Computed values

When BaCaZrTiO6 (P4mm) is calculated with SevenNet-0 (machine-learned potential), the ΔEf is -3.15 eV per atom.
When C8H18N2Te4 (C2/m) is calculated with optB88-vdW (remark: doubtful: it includes the strain energy of another functional's geometry), the ΔEf is 0.02 eV per atom.
We ran SevenNet-0 (machine-learned potential) on cubic PdTa₇ (Pm3̄) and found that its ΔEf is -0.12 eV per atom.
When tetragonal Ni₃Pt₂CoSi₆ (P4mm) is calculated with TPSS (remark: doubtful: it includes the strain energy of another functional's geometry), the ΔEf is -0.49 eV per atom.
We ran r²SCAN on Ga3PAsSb (P3m1) and found that its ΔEf is -0.34 eV per atom.
We ran GGA-PBEsol on Ca2AuP (Cmcm) and found that its ΔEf is -0.84 eV per atom.
When tetragonal MoHf₇ (I4/mmm) is calculated with OFR2 (remark: doubtful: it includes the strain energy of another functional's geometry), the ΔEf is 0.13 eV per atom.
We ran GGA-PBEsol on tetragonal ZnPt₆Mn (P4/mmm) and found that its ΔEf is -0.34 eV per atom.